First-principles data

At the PET-OMAD-S (machine-learned potential) level, Au6GeBi2 (P-3m1) shows an E_form of 0.00 eV/atom.
According to SevenNet-0+D3(BJ) (machine-learned potential), TaO2I (Cmcm) has an E_form of -2.25 eV/atom.
According to r2SCAN, monoclinic Sr2BiSbO2Te3 (Cm) has an E_form of -1.53 eV/atom.
According to r2SCAN, cubic BeO2 (Pa-3) has an E_form of -1.56 eV/atom.
At the PBEsol level, HfNbIn (I4mm) shows an E_form of -0.05 eV/atom.
At the HSE06 level, orthorhombic perovskite SrMoO3 (Imma) (remark: doubtful: it includes the strain energy of another functional's geometry) shows an E_form of -2.39 eV/atom. As measured, SrMoO3 (Pm-3m) has a formation enthalpy of -306 kcal/mol (298 K).
According to LDA, rhombohedral SrB2PtO6 (R-3) (remark: doubtful: it includes the strain energy of another functional's geometry) has an E_form of -2.35 eV/atom.
According to r2SCAN, monoclinic Sr4Cd2Bi3Sb (Cm) has an E_form of -0.92 eV/atom.